Crystal	System	Theory	Remark	Result
amorphous form of InGaZnO4	Ga atom (bonded to 4 O; 3.91 Å from the defect) at interstitial H (charge -1; as H on metal; nearest metals Zn at 1.6 Å, Zn at 1.8 Å, In at 2.7 Å, In at 2.7 Å and Zn at 3.2 Å)	HSE06 on r²SCAN geometries	such values missed their lab check; a learned potential made the glass; usually not the lowest form at this charge; includes a lasting rearrangement of the glass	C_Q(⁷¹Ga) 14.4 MHz
amorphous Ga-Zn oxide (Ga:Zn = 1:5)	Ga atom (bonded to 4 O at 1.79 to 1.94 Å) (the higher in coupling of 2 such), defect-free, quenched sample 2	r²SCAN with semicore states	such values missed their lab check; a learned potential made the glass; the sign means little, as η is near 1	C_Q(⁷¹Ga) -21.5 MHz
amorphous In-Ga-Zn oxide (In:Ga:Zn = 2:3:1)	Ga atom (with a share of the trapped electrons; neighbours O at 1.88, 1.98 and 2.01 Å; nearest metal In at 2.75 Å; 2.5 Å from the defect) at interstitial H (charge -1; as a hydroxyl; nearest metals Ga at 2.5 Å, Ga at 2.7 Å, In at 2.8 Å, In at 3.0 Å and Ga at 3.2 Å)	r2SCAN meta-GGA	such values missed their lab check; a learned potential made the glass; it may ionize in a larger cell; metals trap two of the electrons, and in HSE06 such forms are almost never as stable as charge +1	C_Q(⁷¹Ga) 17.3 MHz; electric-field-gradient (EFG) asymmetry η 0.68
amorphous oxide with a metal composition of In:Ga:Zn = 1:3:2	Ga atom (bonded to 4 O at 1.81 to 1.90 Å) (the higher in coupling of 2 such), defect-free, melt-quenched sample 7	r²SCAN with semicore states	such values missed their lab check; a learned potential made the glass	C_Q(⁷¹Ga) 21.3 MHz
amorphous In-Ga mixed oxide with a molar In-to-Ga ratio of 1:2	Ga atom (bonded to 4 O; to 5 O without the defect; 2.19 Å from the defect) at an O vacancy (charge 0; the missing O was bonded to 2 In and 2 Ga; nearest metals Ga at 1.8 Å, In at 1.8 Å, Ga at 2.2 Å, In at 2.8 Å and Ga at 3.5 Å)	HSE06 on r²SCAN geometries	such values missed their lab check; a learned potential made the glass; includes a lasting rearrangement of the glass; the sign means little, as η is near 1	C_Q(⁷¹Ga) 14.6 MHz
amorphous form of Ga2O3	Ga atom (bonded to 5 O; 2.94 Å from the defect) at an O vacancy holding one H (charge -1; as H on metal; the missing O was bonded to 3 Ga; nearest metals Ga at 1.3 Å, Ga at 1.6 Å, Ga at 2.6 Å, Ga at 3.5 Å and Ga at 3.5 Å)	LAK on r²SCAN geometries	such values missed their lab check; a learned potential made the glass; metals trap two of the electrons, and in HSE06 such forms are almost never as stable as charge +1	C_Q(⁷¹Ga) -12.7 MHz
amorphous oxide with a metal composition of In:Ga:Zn = 3:2:1	Ga atom (bonded to 4 O; 2.73 Å from the defect) at an O vacancy holding one H (charge +1; as H on metal; the missing O was bonded to 3 In and 1 Ga; nearest metals In at 1.9 Å, In at 2.2 Å, In at 2.6 Å, Ga at 2.7 Å and In at 3.8 Å)	LAK on r²SCAN geometries	such values missed their lab check; a learned potential made the glass; the sign means little, as η is near 1	C_Q(⁷¹Ga) -25.1 MHz
amorphous In-Ga-Zn oxide (In:Ga:Zn = 3:1:1)	Ga atom (bonded to 4 O at 1.78 to 1.96 Å), defect-free, quenched sample 3	r²SCAN with semicore states	such values missed their lab check; a learned potential made the glass	C_Q(⁷¹Ga) 26.3 MHz
amorphous oxide with a metal composition of In:Ga:Zn = 1:3:6	Ga atom (bonded to 4 O; 2.36 Å from the defect) at interstitial H (charge +1; as a hydroxyl; nearest metals Ga at 2.4 Å, Zn at 2.6 Å, Zn at 2.7 Å, Zn at 2.8 Å and Ga at 3.2 Å)	HSE06 on r²SCAN geometries	such values missed their lab check; a learned potential made the glass	C_Q(⁷¹Ga) 12.7 MHz
amorphous oxide with a metal composition of In:Ga:Zn = 1:1:2	Ga atom (bonded to 4 O; 2.68 Å from the defect) at an O vacancy holding one H (charge +1; as H on metal; the missing O was bonded to 1 In, 1 Ga and 2 Zn; nearest metals In at 2.0 Å, Zn at 2.3 Å, Zn at 2.4 Å, Ga at 2.7 Å and Zn at 3.5 Å)	LAK on r²SCAN geometries	such values missed their lab check; a learned potential made the glass; includes a lasting rearrangement of the glass	C_Q(⁷¹Ga) 24.9 MHz
amorphous oxide with a metal composition of In:Ga:Zn = 10:1:1	Ga atom (bonded to 5 O at 1.89 to 1.99 Å), defect-free, melt-quenched sample 2	r2SCAN meta-GGA	such values missed their lab check; a learned potential made the glass	C_Q(⁷¹Ga) 7.2 MHz; electric-field-gradient (EFG) asymmetry η 0.35
amorphous oxide with a metal composition of In:Ga:Zn = 4:2:3	Ga atom (bonded to 4 O; 3.18 Å from the defect) at an O vacancy holding one H (charge +1; as H on metal; the missing O was bonded to 2 In and 1 Ga; nearest metals Ga at 1.6 Å, In at 2.1 Å, In at 2.9 Å, In at 3.1 Å and Ga at 3.2 Å)	HSE06 on r²SCAN geometries	such values missed their lab check; a learned potential made the glass	C_Q(⁷¹Ga) 15.3 MHz
amorphous In-Ga oxide (In:Ga = 1:5)	Ga atom (neighbours O at 1.87, 1.92, 1.98 and 2.00 Å; H at 1.68 Å; nearest metal Ga at 2.95 Å; 1.68 Å from the defect) at an O vacancy holding two H (charge 0; as two H on metals; the missing O was bonded to 1 In and 3 Ga; nearest metals Ga at 2.1 Å, Ga at 2.1 Å, In at 2.3 Å, Ga at 2.8 Å and In at 3.5 Å)	HSE06 on r²SCAN geometries	such values missed their lab check; a learned potential made the glass	C_Q(⁷¹Ga) 14.0 MHz; electric-field-gradient (EFG) asymmetry η 0.48
amorphous In-Ga oxide (In:Ga = 3:1)	Ga atom (bonded to 4 O; 2.17 Å from the defect) at an O vacancy holding one H (charge +1; as H on metal; the missing O was bonded to 1 In and 2 Ga; nearest metals Ga at 1.8 Å, Ga at 2.2 Å, In at 2.3 Å, In at 3.2 Å and Ga at 3.2 Å)	r2SCAN meta-GGA	such values missed their lab check; a learned potential made the glass	C_Q(⁷¹Ga) 40.7 MHz; electric-field-gradient (EFG) asymmetry η 0.53
amorphous In-Ga-Zn oxide (In:Ga:Zn = 1:1:4)	Ga atom (bonded to 5 O at 1.87 to 2.09 Å), defect-free, quenched sample 1	LAK on r²SCAN geometries	such values missed their lab check; a learned potential made the glass	C_Q(⁷¹Ga) 21.7 MHz
amorphous In-Ga mixed oxide with a molar In-to-Ga ratio of 1:1	Ga atom (bonded to 5 O; 3.29 Å from the defect) at interstitial H (charge +1; as a hydroxyl; nearest metals Ga at 2.4 Å, In at 2.6 Å, Ga at 2.9 Å, In at 3.0 Å and In at 3.2 Å)	LAK on r²SCAN geometries	such values missed their lab check; a learned potential made the glass	C_Q(⁷¹Ga) -19.8 MHz
amorphous oxide with a metal composition of In:Ga:Zn = 2:1:1	Ga atom (bonded to 4 O; 3.35 Å from the defect) at an O vacancy holding one H (charge +1; as H on metal; the missing O was bonded to 2 Ga and 1 Zn; nearest metals Ga at 1.9 Å, Zn at 1.9 Å, Ga at 2.4 Å, Ga at 2.4 Å and Ga at 3.4 Å)	r2SCAN meta-GGA	such values missed their lab check; a learned potential made the glass	C_Q(⁷¹Ga) 12.0 MHz; electric-field-gradient (EFG) asymmetry η 0.39
amorphous In-Ga-Zn oxide (In:Ga:Zn = 2:1:2)	Ga atom (bonded to 4 O at 1.81 to 1.89 Å), defect-free, quenched sample 4	LAK on r²SCAN geometries	such values missed their lab check; a learned potential made the glass	C_Q(⁷¹Ga) -7.9 MHz
amorphous In-Ga mixed oxide with a molar In-to-Ga ratio of 2:1	Ga atom (bonded to 4 O; 3.34 Å from the defect) at an O vacancy (charge 0; the missing O was bonded to 1 In and 2 Ga; nearest metals In at 1.7 Å, Ga at 1.8 Å, Ga at 2.5 Å, Ga at 3.3 Å and In at 3.4 Å)	LAK on r²SCAN geometries	such values missed their lab check; a learned potential made the glass; includes a lasting rearrangement of the glass	C_Q(⁷¹Ga) 7.7 MHz
amorphous Ga-Zn mixed oxide with a molar Ga-to-Zn ratio of 5:1	Ga atom (bonded to 4 O; 3.25 Å from the defect) at an O vacancy holding one H (charge -1; as H on metal; the missing O was bonded to 2 Ga and 1 Zn; nearest metals Ga at 1.2 Å, Ga at 1.8 Å, Zn at 2.5 Å, Ga at 3.3 Å and Ga at 3.3 Å)	HSE06 on r²SCAN geometries	such values missed their lab check; a learned potential made the glass; metals trap two of the electrons, and in HSE06 such forms are almost never as stable as charge +1	C_Q(⁷¹Ga) 9.2 MHz
amorphous Ga-Zn mixed oxide with a molar Ga-to-Zn ratio of 1:1	Ga atom (bonded to 4 O; 3.83 Å from the defect) at an O vacancy (charge 0; the missing O was bonded to 1 Ga and 2 Zn; nearest metals Ga at 1.4 Å, Zn at 1.6 Å, Zn at 2.2 Å, Ga at 3.1 Å and Ga at 3.5 Å)	HSE06 on r²SCAN geometries	such values missed their lab check; a learned potential made the glass; the sign means little, as η is near 1	C_Q(⁷¹Ga) 20.1 MHz
amorphous In-Ga-Zn oxide (In:Ga:Zn = 1:2:1)	Ga atom (bonded to 5 O; 3.89 Å from the defect) at an O vacancy holding one H (charge +1; as H on metal; the missing O was bonded to 3 Ga; nearest metals Ga at 1.9 Å, Ga at 2.3 Å, Ga at 2.3 Å, Zn at 2.5 Å and Ga at 3.4 Å)	LAK on r²SCAN geometries	such values missed their lab check; a learned potential made the glass; the sign means little, as η is near 1	C_Q(⁷¹Ga) -14.6 MHz